Computed values

When Hf4O13Ta2 (C2, monoclinic) is calculated with DD-r2SCANH with spin-orbit coupling, the calculated band gap E_g is 5.38 eV.
We ran r2SCAN+rVV10 on Hf3Te2S2Br4 (P2/m) and found that its calculated band gap E_g is 0.83 eV.
When FeSbO4 (I41md) is calculated with DFT-HSE06, the calculated band gap E_g is 2.86 eV.
When K2Mg2O7Si2 (P-31m, trigonal) is calculated with DFT-HSE06, the calculated band gap E_g is 7.06 eV.
When Li2Si2O5 (I222) is calculated with DFT-r2SCAN, the calculated band gap E_g is 6.06 eV.
We ran DFT-r2SCAN on KNa2O4V (I-42m, tetragonal) and found that its calculated band gap E_g is 4.31 eV.
We ran DFT-r2SCAN on KLiMoO4 (potassium lithium molybdate) (Cc, monoclinic) and found that its calculated band gap E_g is 5.04 eV.
We ran DFT-HSE06 on Pb2ZnTeO6 (R-3) and found that its calculated band gap E_g is 2.96 eV.